Compound; Space group; Functional; Result
monoclinic VCrAl; C2/m, No. 12; HSE06; calculated E_gap 0.6 eV
orthorhombic Ca2PtAu; Amm2, No. 38; r²SCAN; "L* (CIELAB colour) 76; CIE a* -3; b* value 4; chroma C* 5"